Relaxed structures from a DFT study of Ag on Mo's site in free-standing monolayer 2H-MoTe2

They can include metastable forms and reference structures, such as a clean host or a free molecule. Learned potentials proposed many of the starting structures, and made any amorphous part.

A slab (AgMo35Te72, charge -2, net moment 5 μB), relaxed in HSE06:
108
Lattice="21.0747 0 0 -10.5374 18.2512 0 0 0 20" pbc="T T F"
Te -8.475 17.139 8.022
Te 8.475 17.139 8.022
Te -6.916 14.131 8.117
Te 6.916 14.13 8.117
Te -5.114 17.188 8.098
Te 5.114 17.187 8.097
Te 7.017 2.026 8.222
Te 10.537 2.031 8.211
Te 14.058 2.026 8.221
Te -1.737 5.135 8.206
Te 1.737 5.135 8.206
Te 5.246 5.07 8.226
Te 8.772 5.064 8.22
Te 12.303 5.064 8.221
Te 15.829 5.07 8.227
Te -3.503 8.121 8.215
Te 0 8.131 8.235
Te 3.503 8.121 8.215
Te 7.016 8.102 8.2
Te 10.538 8.104 8.197
Te 14.059 8.102 8.2
Te -5.238 11.129 8.181
Te -1.74 11.146 8.198
Te 1.74 11.146 8.198
Te 5.238 11.129 8.181
Te 8.766 11.146 8.168
Te 12.309 11.146 8.169
Te -3.457 14.165 8.189
Te 0 14.18 8.191
Te 3.457 14.165 8.188
Te 10.537 14.223 8.156
Te -1.721 17.231 8.204
Te 1.722 17.231 8.205
Te 3.437 2.042 8.304
Te 17.638 2.041 8.304
Te 0 1.987 8.44
Ag 10.537 17.647 9.716
Mo 10.537 12.169 9.924
Mo -8.632 15.153 9.883
Mo 8.632 15.153 9.883
Mo -6.771 18.133 9.94
Mo 6.771 18.133 9.94
Mo 10.537 0.004 10
Mo 8.786 3.03 10.002
Mo 12.289 3.03 10.002
Mo 5.287 3.052 10.012
Mo 15.788 3.052 10.012
Mo -3.502 6.125 10.016
Mo 0 6.14 10.047
Mo 3.502 6.125 10.016
Mo 7.014 6.091 9.999
Mo 10.537 6.085 9.992
Mo 14.061 6.091 10
Mo -5.27 9.132 9.989
Mo 5.27 9.132 9.988
Mo 8.776 9.13 9.971
Mo 12.299 9.13 9.971
Mo -1.758 9.155 10.007
Mo 1.758 9.155 10.007
Mo -3.493 12.148 9.981
Mo 3.493 12.149 9.981
Mo -6.99 12.154 9.953
Mo 0 12.17 9.994
Mo 6.99 12.153 9.953
Mo -5.209 15.192 9.953
Mo -1.728 15.196 9.988
Mo 1.728 15.196 9.988
Mo 5.208 15.192 9.953
Mo -3.476 18.219 9.991
Mo 3.477 18.22 9.991
Mo -1.738 3.26 10.09
Mo 1.739 3.261 10.09
Te 10.537 14.264 11.629
Te 3.48 1.969 11.726
Te 17.595 1.968 11.726
Te 8.789 11.182 11.73
Te 12.286 11.182 11.73
Te -6.982 14.181 11.744
Te 6.982 14.18 11.743
Te -8.66 17.223 11.664
Te 8.659 17.222 11.665
Te 7.026 2.01 11.783
Te 10.537 2.028 11.794
Te 14.049 2.01 11.784
Te 5.261 5.073 11.792
Te 8.778 5.071 11.776
Te 12.297 5.071 11.776
Te 15.814 5.073 11.792
Te -3.523 8.147 11.793
Te 3.523 8.147 11.793
Te 7.032 8.124 11.773
Te 10.537 8.128 11.76
Te 14.042 8.124 11.773
Te 0 8.171 11.806
Te -5.266 11.157 11.767
Te -1.753 11.169 11.791
Te 1.753 11.169 11.79
Te 5.266 11.157 11.766
Te -3.49 14.175 11.759
Te 0 14.186 11.79
Te 3.49 14.175 11.759
Te -5.173 17.173 11.826
Te -1.734 17.223 11.784
Te 1.735 17.223 11.784
Te 5.173 17.173 11.825
Te -1.77 5.197 11.896
Te 1.77 5.197 11.896
Te 0.001 2.278 11.978

A slab (AgMo35Te72, charge -2, net moment 1 μB), relaxed in HSE06:
108
Lattice="21.0747 0 0 -10.5374 18.2512 0 0 0 20" pbc="T T F"
Te -8.437 17.122 7.993
Te -6.92 14.131 8.149
Te 8.486 17.148 8.083
Te -5.118 17.198 8.145
Te 5.122 17.187 8.135
Te 10.539 2.031 8.249
Te -1.741 5.138 8.227
Te 3.503 8.121 8.249
Te 7.016 8.104 8.241
Te 10.536 8.105 8.233
Te 14.059 8.102 8.235
Te -5.236 11.13 8.215
Te -1.739 11.144 8.235
Te 1.741 11.144 8.239
Te 5.238 11.129 8.223
Te 8.763 11.148 8.207
Te 12.309 11.143 8.203
Te 6.911 14.129 8.153
Te -3.458 14.167 8.225
Te 0 14.179 8.23
Te 3.458 14.166 8.23
Te 10.544 14.215 8.174
Te -1.72 17.229 8.237
Te 1.722 17.23 8.245
Te 7.024 2.027 8.26
Te 14.059 2.025 8.259
Te 3.463 2.058 8.301
Te 1.737 5.113 8.264
Te 5.25 5.075 8.265
Te 8.774 5.067 8.255
Te 12.303 5.064 8.259
Te 15.828 5.068 8.264
Te -3.503 8.12 8.254
Te 0.003 8.124 8.274
Te 17.635 2.035 8.35
Te -0.017 1.975 8.465
Ag 10.552 17.639 9.711
Mo 8.646 15.142 9.905
Mo -8.644 15.164 9.906
Mo 10.534 0.002 10.038
Mo 8.791 3.037 10.038
Mo 12.291 3.028 10.039
Mo 5.284 3.051 10.045
Mo 7.021 6.091 10.037
Mo 10.537 6.087 10.03
Mo 14.062 6.093 10.036
Mo -5.272 9.133 10.025
Mo 1.763 9.149 10.046
Mo 5.266 9.131 10.029
Mo 8.778 9.134 10.009
Mo 12.298 9.128 10.007
Mo -1.756 9.152 10.044
Mo -3.494 12.149 10.016
Mo 3.494 12.149 10.022
Mo -6.988 12.152 9.987
Mo -0.002 12.169 10.032
Mo 6.99 12.158 9.994
Mo 10.538 12.174 9.956
Mo -5.218 15.191 9.981
Mo -1.728 15.199 10.025
Mo 1.727 15.195 10.028
Mo 5.209 15.199 9.995
Mo 6.762 18.131 9.996
Mo -6.797 18.176 9.96
Mo -3.465 18.218 10.028
Mo 3.479 18.218 10.03
Mo 15.785 3.054 10.053
Mo 1.763 3.2 10.121
Mo -1.736 3.272 10.115
Mo -3.499 6.119 10.052
Mo -0.014 6.126 10.082
Mo 3.504 6.131 10.052
Te -8.697 17.233 11.642
Te 10.544 14.266 11.663
Te 8.667 17.251 11.692
Te 3.511 1.975 11.785
Te 7.03 2.012 11.815
Te 10.538 2.028 11.83
Te 14.048 2.009 11.823
Te 17.6 1.978 11.763
Te 5.262 5.075 11.825
Te 8.78 5.073 11.817
Te 12.298 5.071 11.812
Te 15.814 5.075 11.831
Te -3.523 8.144 11.827
Te 3.521 8.143 11.837
Te 7.033 8.125 11.81
Te 10.538 8.129 11.798
Te 14.042 8.126 11.81
Te 0.002 8.16 11.841
Te -5.266 11.159 11.803
Te -1.755 11.167 11.828
Te 1.752 11.166 11.828
Te 5.268 11.158 11.807
Te 8.792 11.187 11.767
Te 12.286 11.182 11.762
Te -6.99 14.181 11.766
Te -3.496 14.18 11.791
Te -0.003 14.185 11.828
Te 3.49 14.175 11.8
Te 6.994 14.197 11.78
Te -5.189 17.183 11.835
Te -1.734 17.221 11.826
Te 1.732 17.223 11.822
Te -1.771 5.189 11.938
Te 1.767 5.165 11.908
Te 5.162 17.172 11.876
Te -0.013 2.25 12.007

A slab (AgMo35Te72, charge +2, net moment 1 μB), relaxed in HSE06:
108
Lattice="21.0747 0 0 -10.5374 18.2512 0 0 0 20" pbc="T T F"
Te 3.558 2.047 8.198
Te 7.048 2.033 8.214
Te 10.537 2.04 8.199
Te 14.029 2.034 8.218
Te 17.518 2.045 8.204
Te -1.769 5.115 8.151
Te 1.763 5.108 8.157
Te 5.278 5.092 8.215
Te 8.786 5.08 8.209
Te 12.288 5.08 8.209
Te 15.794 5.096 8.21
Te -3.52 8.122 8.204
Te 0 8.106 8.229
Te 3.519 8.12 8.204
Te 7.033 8.118 8.199
Te 10.536 8.122 8.216
Te 14.04 8.12 8.201
Te -5.264 11.145 8.215
Te -1.751 11.15 8.202
Te 1.751 11.149 8.202
Te 5.265 11.143 8.216
Te 8.781 11.16 8.215
Te 12.293 11.16 8.213
Te -6.966 14.159 8.171
Te -3.492 14.186 8.222
Te 0 14.188 8.205
Te 3.492 14.185 8.224
Te 6.964 14.16 8.17
Te -8.609 17.193 8.236
Te -5.193 17.207 8.167
Te -1.735 17.24 8.208
Te 1.738 17.241 8.209
Te 5.191 17.202 8.159
Te 8.6 17.194 8.241
Te -0.002 2.091 8.296
Te 10.536 14.22 8.256
Mo 3.698 0.025 10.004
Mo 10.539 0.02 10.001
Mo 17.36 0.021 10.005
Mo 8.795 3.049 10
Mo 12.278 3.049 10
Mo 5.293 3.057 9.998
Mo 15.785 3.069 9.999
Mo 1.858 3.155 9.989
Mo 19.222 3.172 9.991
Mo -0.004 6.035 9.994
Mo -3.501 6.097 9.997
Mo 3.494 6.096 9.997
Mo 7.034 6.104 9.999
Mo 10.537 6.092 10
Mo 14.041 6.104 9.999
Mo -1.77 9.131 9.998
Mo 1.771 9.131 9.998
Mo 5.281 9.114 10
Mo 8.771 9.136 10.002
Mo 12.301 9.138 10.002
Mo 15.794 9.118 10
Mo -7.018 12.179 10.004
Mo -3.501 12.154 10.001
Mo 0.001 12.161 10
Mo 3.501 12.151 10.001
Mo 7.017 12.182 10.004
Mo 10.539 12.163 10.007
Mo -8.648 15.148 10.013
Mo 8.646 15.143 10.013
Mo -5.266 15.207 10.004
Mo -1.737 15.213 10.001
Mo 1.737 15.214 10.001
Mo 5.269 15.211 10.005
Ag 10.533 17.737 10.03
Mo -3.495 18.241 10.001
Mo 3.505 18.234 10.001
Te -0.004 2.048 11.652
Te 7.047 2.035 11.786
Te 10.537 2.041 11.801
Te 14.031 2.036 11.782
Te 3.552 2.054 11.797
Te 17.523 2.052 11.792
Te -1.766 5.11 11.835
Te 1.759 5.101 11.83
Te 5.276 5.092 11.782
Te 8.785 5.08 11.791
Te 12.289 5.08 11.791
Te 15.797 5.097 11.786
Te -3.519 8.12 11.792
Te 0 8.101 11.764
Te 3.517 8.117 11.793
Te 7.031 8.116 11.802
Te 10.536 8.12 11.787
Te 14.042 8.118 11.799
Te -5.261 11.142 11.788
Te -1.75 11.147 11.797
Te 1.75 11.146 11.798
Te 5.262 11.14 11.787
Te 8.779 11.156 11.794
Te 12.296 11.155 11.795
Te -6.957 14.151 11.842
Te -3.489 14.185 11.782
Te 0 14.186 11.797
Te 3.489 14.184 11.78
Te 6.956 14.153 11.844
Te 10.536 14.214 11.768
Te -8.587 17.182 11.794
Te -5.189 17.209 11.84
Te -1.734 17.24 11.793
Te 1.737 17.241 11.793
Te 5.187 17.204 11.849
Te 8.578 17.182 11.79

A slab (AgMo35Te72, charge +1, net moment 4 μB), relaxed in HSE06:
108
Lattice="21.0747 0 0 -10.5374 18.2512 0 0 0 20" pbc="T T F"
Te 3.517 2.039 8.23
Te 7.035 2.03 8.213
Te 10.537 2.037 8.203
Te 14.04 2.03 8.214
Te 17.557 2.039 8.23
Te 5.267 5.086 8.218
Te 8.781 5.073 8.213
Te 12.293 5.073 8.213
Te 15.807 5.086 8.218
Te -1.762 5.151 8.153
Te 1.761 5.151 8.153
Te -3.519 8.133 8.205
Te 0 8.132 8.229
Te 3.519 8.133 8.205
Te 7.028 8.112 8.203
Te 10.537 8.111 8.214
Te 14.046 8.112 8.203
Te -5.26 11.144 8.21
Te 5.26 11.144 8.21
Te 8.775 11.145 8.213
Te 12.299 11.145 8.213
Te -1.751 11.161 8.203
Te 1.751 11.161 8.203
Te -6.963 14.154 8.168
Te -3.493 14.188 8.22
Te 0 14.194 8.204
Te 3.492 14.188 8.22
Te 6.963 14.155 8.168
Te 10.537 14.184 8.233
Te -8.63 17.168 8.224
Te -5.198 17.204 8.159
Te -1.741 17.241 8.21
Te 1.74 17.241 8.21
Te 5.198 17.204 8.159
Te 8.631 17.17 8.225
Te 0 2.149 8.321
Mo 10.537 0.017 10
Mo 8.788 3.041 10
Mo 12.286 3.041 10
Mo 5.286 3.053 10
Mo 15.788 3.053 10
Mo -1.833 3.23 10
Mo 1.832 3.23 10
Mo -3.494 6.116 10
Mo 0 6.076 10
Mo 3.494 6.115 10
Mo 7.026 6.097 10
Mo 10.537 6.084 10
Mo 14.048 6.097 10
Mo -1.771 9.148 10
Mo 1.771 9.148 10
Mo 5.278 9.123 10
Mo 8.773 9.123 10
Mo 12.301 9.122 10
Mo 15.796 9.123 10
Mo 10.537 12.147 9.999
Mo -7.008 12.166 9.999
Mo -3.503 12.157 10
Mo 0 12.172 10
Mo 3.503 12.157 10
Mo 7.007 12.167 10
Mo -8.672 15.099 9.999
Mo 8.672 15.099 9.999
Mo -5.262 15.209 9.999
Mo -1.739 15.214 10
Mo 1.739 15.214 10
Mo 5.261 15.21 9.999
Ag 10.539 17.827 9.998
Mo -6.853 18.224 9.999
Mo -3.505 18.238 10
Mo 3.504 18.238 10
Mo 6.852 18.225 9.999
Te 0 2.15 11.68
Te 3.518 2.038 11.769
Te 7.035 2.03 11.786
Te 10.537 2.037 11.797
Te 14.04 2.03 11.786
Te 17.557 2.038 11.77
Te 5.267 5.086 11.781
Te 8.781 5.073 11.787
Te 12.293 5.073 11.787
Te 15.807 5.086 11.781
Te -1.762 5.151 11.847
Te 1.761 5.151 11.847
Te -3.519 8.133 11.794
Te 0 8.132 11.771
Te 3.519 8.133 11.794
Te 7.028 8.112 11.796
Te 10.537 8.111 11.786
Te 14.046 8.112 11.796
Te -5.261 11.144 11.789
Te 5.26 11.144 11.789
Te 8.775 11.145 11.786
Te 12.299 11.145 11.786
Te -1.751 11.161 11.797
Te 1.751 11.161 11.797
Te -6.964 14.154 11.831
Te -3.493 14.188 11.779
Te 0 14.194 11.796
Te 3.492 14.188 11.78
Te 6.964 14.155 11.831
Te 10.537 14.185 11.765
Te -8.631 17.169 11.773
Te -5.199 17.204 11.84
Te -1.741 17.241 11.79
Te 1.74 17.241 11.789
Te 5.198 17.204 11.84
Te 8.632 17.17 11.772

A slab (AgMo35Te72, net moment 5 μB), relaxed in HSE06:
108
Lattice="21.0747 0 0 -10.5374 18.2512 0 0 0 20" pbc="T T F"
Te 3.513 2.028 8.232
Te 7.035 2.027 8.216
Te 10.541 2.032 8.21
Te 14.048 2.027 8.215
Te 17.571 2.028 8.233
Te 0.003 2.188 8.205
Te -1.76 5.141 8.177
Te 1.767 5.14 8.179
Te 5.273 5.078 8.216
Te 8.786 5.072 8.213
Te 12.297 5.072 8.214
Te 15.809 5.078 8.216
Te -3.513 8.13 8.208
Te 0.004 8.135 8.218
Te 3.521 8.13 8.207
Te 7.031 8.113 8.21
Te 10.541 8.113 8.214
Te 14.051 8.113 8.209
Te -5.253 11.144 8.208
Te 5.261 11.144 8.208
Te -1.747 11.158 8.206
Te 1.755 11.158 8.206
Te 8.779 11.152 8.215
Te 12.302 11.152 8.216
Te -6.964 14.156 8.178
Te -3.489 14.186 8.218
Te 0.004 14.192 8.206
Te 3.497 14.187 8.218
Te 6.973 14.158 8.178
Te 10.542 14.203 8.233
Te -8.641 17.16 8.204
Te -5.202 17.211 8.179
Te -1.736 17.235 8.207
Te 1.744 17.235 8.208
Te 5.21 17.211 8.177
Te 8.653 17.164 8.208
Ag 0.013 0.006 10
Mo 10.541 0.005 10
Mo 5.282 3.049 10
Mo 8.79 3.043 10
Mo 12.293 3.042 10
Mo 15.8 3.049 10
Mo -1.792 3.181 10
Mo 1.8 3.178 10
Mo -3.507 6.114 10
Mo 0.003 6.103 10
Mo 3.515 6.114 10
Mo 7.03 6.091 10
Mo 10.541 6.086 10
Mo 14.053 6.091 10
Mo -5.268 9.126 10
Mo -1.759 9.142 10
Mo 1.767 9.142 10
Mo 5.275 9.126 10
Mo 8.781 9.125 10
Mo 12.301 9.124 10
Mo -6.996 12.157 10
Mo -3.499 12.156 10
Mo 0.004 12.169 10
Mo 3.507 12.156 10
Mo 7.004 12.158 10
Mo 10.541 12.159 10
Mo -8.678 15.109 10
Mo 8.687 15.109 10
Mo -5.249 15.202 10
Mo -1.736 15.21 10
Mo 1.744 15.21 10
Mo 5.257 15.203 10
Mo -6.885 18.221 10
Mo -3.485 18.237 10
Mo 3.494 18.237 10
Mo 6.89 18.22 10
Te 3.513 2.028 11.768
Te 7.035 2.027 11.784
Te 10.541 2.033 11.79
Te 14.048 2.027 11.785
Te 17.571 2.028 11.767
Te 0.002 2.188 11.795
Te -1.76 5.141 11.823
Te 1.767 5.14 11.821
Te 5.273 5.078 11.784
Te 8.786 5.072 11.787
Te 12.297 5.072 11.786
Te 15.809 5.078 11.784
Te -3.513 8.13 11.792
Te 0.004 8.135 11.782
Te 3.521 8.13 11.793
Te 7.031 8.113 11.79
Te 10.541 8.113 11.786
Te 14.051 8.113 11.791
Te -5.253 11.144 11.792
Te 5.261 11.144 11.792
Te -1.747 11.158 11.794
Te 1.755 11.158 11.794
Te 8.779 11.152 11.785
Te 12.302 11.152 11.784
Te -6.965 14.156 11.822
Te -3.489 14.186 11.782
Te 0.004 14.192 11.794
Te 3.497 14.187 11.782
Te 6.973 14.158 11.822
Te 10.542 14.203 11.767
Te -8.641 17.16 11.796
Te -5.202 17.211 11.821
Te -1.736 17.235 11.793
Te 1.744 17.235 11.792
Te 5.21 17.211 11.823
Te 8.653 17.164 11.792

A slab (AgMo35Te72, charge -1, net moment 2 μB), relaxed in HSE06:
108
Lattice="21.0747 0 0 -10.5374 18.2512 0 0 0 20" pbc="T T F"
Te 8.566 17.129 8.044
Te 6.943 14.131 8.125
Te 5.168 17.2 8.121
Te 10.529 2.03 8.214
Te 14.039 2.02 8.201
Te 17.575 2.045 8.225
Te -1.739 5.143 8.183
Te 1.752 5.102 8.224
Te 8.777 5.069 8.232
Te 12.296 5.075 8.211
Te 15.816 5.085 8.214
Te -3.513 8.126 8.21
Te 0.005 8.122 8.238
Te 3.515 8.105 8.23
Te 7.029 8.108 8.215
Te 10.541 8.121 8.215
Te 14.048 8.119 8.201
Te -5.255 11.146 8.214
Te -1.751 11.15 8.204
Te 1.744 11.142 8.201
Te 5.248 11.129 8.198
Te 8.78 11.164 8.207
Te 12.306 11.172 8.215
Te -6.94 14.173 8.186
Te -3.489 14.185 8.236
Te -0.009 14.18 8.201
Te 3.473 14.169 8.191
Te -5.217 17.207 8.225
Te -1.75 17.232 8.223
Te 1.721 17.224 8.188
Te 7.015 2.023 8.255
Te 5.264 5.058 8.258
Te 10.556 14.252 8.253
Te -0.034 2.042 8.395
Te 3.486 2.01 8.366
Te -8.716 17.199 8.385
Mo 8.622 15.149 9.921
Mo 6.848 18.198 9.925
Mo 8.789 3.037 10.018
Mo 12.289 3.041 9.991
Mo 15.783 3.051 9.981
Mo -1.821 3.232 10.04
Mo -3.492 6.114 10.002
Mo 0.008 6.104 10.037
Mo 3.501 6.097 10.035
Mo 7.026 6.098 10.02
Mo 10.544 6.091 10
Mo 14.052 6.101 9.993
Mo -1.764 9.143 10.004
Mo 1.764 9.142 10.01
Mo 5.276 9.122 10.003
Mo 8.778 9.134 9.996
Mo 12.305 9.138 9.996
Mo 15.802 9.122 9.996
Mo -3.492 12.147 10.005
Mo 3.492 12.147 9.986
Mo -6.993 12.171 10.007
Mo -0.001 12.158 9.997
Mo 6.988 12.156 9.982
Mo 10.54 12.17 9.989
Mo -5.228 15.19 10.042
Mo -1.73 15.2 10.009
Mo 1.733 15.199 9.984
Mo 5.239 15.184 9.953
Mo -3.482 18.228 10.035
Mo 0.002 18.248 9.999
Mo 3.464 18.219 9.976
Mo 5.296 3.053 10.067
Mo 1.757 3.214 10.11
Mo -8.606 15.08 10.058
Mo -6.829 18.166 10.119
Ag 0.523 0.27 10.293
Te 8.755 17.243 11.607
Te 17.537 1.984 11.736
Te 10.48 14.253 11.723
Te 3.524 2.038 11.84
Te 7.059 2.02 11.823
Te 10.556 2.026 11.79
Te 14.046 2.011 11.764
Te 5.282 5.096 11.822
Te 8.795 5.078 11.793
Te 12.303 5.07 11.777
Te 15.807 5.068 11.77
Te -3.522 8.13 11.79
Te 3.523 8.14 11.801
Te 7.037 8.13 11.797
Te 10.542 8.126 11.779
Te 14.046 8.115 11.787
Te -0.002 8.153 11.796
Te -5.252 11.132 11.789
Te -1.744 11.152 11.8
Te 1.756 11.163 11.794
Te 5.256 11.155 11.782
Te 8.774 11.174 11.771
Te 12.29 11.169 11.779
Te -3.46 14.162 11.801
Te 0.016 14.18 11.791
Te 3.5 14.186 11.756
Te 6.967 14.181 11.779
Te -1.711 17.223 11.804
Te 1.748 17.22 11.783
Te 5.213 17.201 11.779
Te -0.043 2.287 11.931
Te -1.773 5.17 11.873
Te 1.765 5.189 11.897
Te -6.922 14.12 11.886
Te -5.124 17.175 11.902
Te -8.515 17.073 11.956

A slab (AgMo35Te72, charge -1, net moment 6 μB), relaxed in HSE06:
108
Lattice="21.0747 0 0 -10.5374 18.2512 0 0 0 20" pbc="T T F"
Te 7.024 2.019 8.217
Te 10.537 2.03 8.209
Te 14.05 2.019 8.217
Te 0 2.198 8.233
Te 5.26 5.073 8.217
Te 8.777 5.067 8.219
Te 12.297 5.068 8.219
Te 15.814 5.073 8.217
Te -1.758 5.177 8.152
Te 1.758 5.178 8.151
Te -3.518 8.133 8.211
Te 3.517 8.133 8.211
Te 7.027 8.111 8.208
Te 10.537 8.116 8.219
Te 14.047 8.111 8.208
Te -0.001 8.153 8.217
Te -5.253 11.138 8.211
Te 5.252 11.139 8.211
Te -1.748 11.158 8.202
Te 1.747 11.158 8.202
Te 8.775 11.159 8.217
Te 12.3 11.159 8.217
Te -6.933 14.14 8.155
Te 6.932 14.14 8.154
Te -3.475 14.173 8.216
Te 0 14.185 8.202
Te 3.475 14.173 8.215
Te -8.624 17.151 8.225
Te -5.172 17.184 8.151
Te -1.735 17.23 8.211
Te 1.735 17.23 8.211
Te 5.172 17.184 8.152
Te 8.624 17.151 8.223
Te 3.478 2.007 8.276
Te 17.596 2.007 8.275
Te 10.537 14.237 8.274
Mo 10.537 0.006 10
Mo 8.785 3.032 10
Mo 12.29 3.032 10
Mo 5.287 3.052 10
Mo 15.788 3.051 10
Mo -1.766 3.266 10
Mo 1.765 3.269 10
Mo -3.501 6.116 10
Mo 0 6.132 10
Mo 3.5 6.116 10
Mo 7.018 6.092 10
Mo 10.537 6.084 10
Mo 14.056 6.092 10
Mo 5.274 9.123 10
Mo 8.771 9.128 10
Mo 12.303 9.128 10
Mo 15.799 9.122 10
Mo -1.763 9.152 10
Mo 1.762 9.152 10
Mo -3.492 12.148 10
Mo 3.492 12.149 10
Mo 10.537 12.15 10
Mo -6.991 12.16 10
Mo 0 12.167 10
Mo 6.991 12.16 10
Mo -8.594 15.095 10
Mo 8.593 15.094 10
Mo -5.225 15.185 10
Mo -1.73 15.2 10
Mo 1.73 15.2 10
Mo 5.223 15.184 10
Mo -6.822 18.145 10
Mo 6.824 18.145 10
Mo -3.489 18.224 10
Mo 3.489 18.225 10
Ag 10.536 18.23 9.999
Te 3.478 2.007 11.724
Te 17.596 2.007 11.725
Te 10.537 14.237 11.726
Te 7.024 2.019 11.783
Te 10.538 2.03 11.792
Te 14.051 2.019 11.783
Te 0 2.198 11.767
Te 5.26 5.073 11.783
Te 8.777 5.068 11.781
Te 12.297 5.068 11.781
Te 15.814 5.073 11.783
Te -1.758 5.177 11.848
Te 1.758 5.178 11.849
Te -3.518 8.133 11.789
Te 3.517 8.133 11.789
Te 7.027 8.111 11.792
Te 10.537 8.116 11.781
Te 14.047 8.111 11.792
Te 0 8.153 11.783
Te -5.253 11.138 11.789
Te 5.253 11.139 11.789
Te -1.748 11.158 11.799
Te 1.748 11.158 11.798
Te 8.775 11.16 11.783
Te 12.299 11.159 11.783
Te -6.933 14.14 11.845
Te 6.933 14.14 11.845
Te -3.476 14.173 11.784
Te 0 14.185 11.798
Te 3.475 14.173 11.785
Te -8.625 17.151 11.775
Te -5.172 17.184 11.849
Te -1.735 17.23 11.79
Te 1.735 17.23 11.789
Te 5.172 17.184 11.848
Te 8.625 17.151 11.776

A slab (AgMo35Te72, charge -1, net moment 2 μB), relaxed in HSE06:
108
Lattice="21.0747 0 0 -10.5374 18.2512 0 0 0 20" pbc="T T F"
Te 6.92 14.111 8.119
Te 8.58 17.078 8.076
Te 7.026 2.028 8.246
Te 10.546 2.032 8.219
Te 14.061 2.02 8.21
Te 17.617 2.025 8.233
Te -1.732 5.135 8.208
Te 5.271 5.078 8.246
Te 8.784 5.07 8.23
Te 12.303 5.071 8.214
Te 15.823 5.069 8.222
Te 1.768 5.154 8.197
Te -3.51 8.124 8.211
Te 0.001 8.141 8.231
Te 3.516 8.128 8.22
Te 7.03 8.114 8.215
Te 10.544 8.12 8.221
Te 14.053 8.11 8.205
Te -5.26 11.146 8.222
Te 5.24 11.132 8.202
Te -1.754 11.158 8.204
Te 1.741 11.155 8.204
Te 8.773 11.16 8.209
Te 12.304 11.169 8.216
Te -6.941 14.172 8.154
Te -3.491 14.19 8.233
Te -0.009 14.189 8.206
Te 3.469 14.175 8.201
Te -5.22 17.208 8.204
Te -1.747 17.24 8.223
Te 1.734 17.23 8.198
Te 5.194 17.2 8.162
Te 3.51 2.032 8.321
Te 0.028 2.138 8.313
Te 10.54 14.253 8.282
Te -8.756 17.205 8.352
Mo 6.912 18.196 9.945
Mo 10.547 0.001 10.004
Mo 8.799 3.038 10.015
Mo 12.309 3.043 9.999
Mo 15.82 3.031 9.994
Mo 5.304 3.067 10.044
Mo -1.765 3.183 10.043
Mo -3.494 6.11 10.006
Mo 0.011 6.127 10.029
Mo 3.51 6.13 10.025
Mo 7.033 6.103 10.014
Mo 10.551 6.086 10.003
Mo 14.058 6.09 9.999
Mo 5.271 9.127 10.004
Mo 8.777 9.135 9.999
Mo 12.315 9.134 9.998
Mo 15.804 9.113 9.999
Mo -1.766 9.15 10.005
Mo 1.761 9.152 10.009
Mo 6.977 12.147 9.991
Mo 10.534 12.15 9.993
Mo -7.002 12.188 10.005
Mo -3.493 12.154 10.005
Mo -0.006 12.166 10.001
Mo 3.487 12.154 9.994
Mo -8.582 15.08 10.036
Mo 8.561 15.09 9.956
Mo -5.248 15.189 10.026
Mo -1.734 15.209 10.008
Mo 1.733 15.206 9.994
Mo 5.237 15.168 9.972
Mo -3.492 18.23 10.024
Mo 3.476 18.231 9.991
Mo 1.805 3.267 10.076
Mo -6.844 18.192 10.072
Ag 0.418 0.293 10.202
Te 10.496 14.246 11.709
Te 8.719 17.156 11.668
Te 3.536 2.045 11.812
Te 7.052 2.025 11.809
Te 10.561 2.03 11.793
Te 14.064 2.014 11.779
Te 17.589 1.979 11.754
Te 5.282 5.101 11.809
Te 8.795 5.077 11.791
Te 12.307 5.07 11.786
Te 15.816 5.061 11.777
Te -1.758 5.164 11.845
Te -3.518 8.13 11.795
Te 7.035 8.128 11.796
Te 10.545 8.124 11.778
Te 14.051 8.11 11.792
Te -0.003 8.163 11.797
Te 3.522 8.152 11.804
Te -5.259 11.137 11.782
Te 5.246 11.147 11.789
Te -1.751 11.16 11.802
Te 1.748 11.168 11.798
Te 8.77 11.167 11.779
Te 12.294 11.167 11.781
Te 6.935 14.138 11.826
Te -3.475 14.176 11.793
Te 0.006 14.189 11.795
Te 3.487 14.186 11.772
Te -1.724 17.234 11.801
Te 1.751 17.227 11.794
Te 5.231 17.2 11.775
Te 0.023 2.295 11.924
Te 1.778 5.213 11.888
Te -6.93 14.137 11.892
Te -8.612 17.12 11.866
Te -5.168 17.188 11.877
